| Crystal | Space group | System | Functional | Remark | Result |
|---|---|---|---|---|---|
| Y2ZrScP2 | Immm | - | AM05 | doubtful: it includes the strain energy of another functional's geometry | alloy formation enthalpy from the I4/mmm parent compounds YScP and YZrP 18.67 meV/atom |
| Sn3PbTe3Se | Amm2, No. 38 | - | r2SCAN | - | mean atomic volume 32 A^3/atom |
| MgKRbH4 | I4mm, No. 107 | external pressure of 20 GPa | r2SCAN | - | static k value 6 |
| LiH4WNS4 | I-4, No. 82 | - | MACE-MPA-0+D3(BJ) (machine-learned potential) | - | lowest optical phonon frequency at Γ (imaginary shown as negative) -55.80 cm^-1 |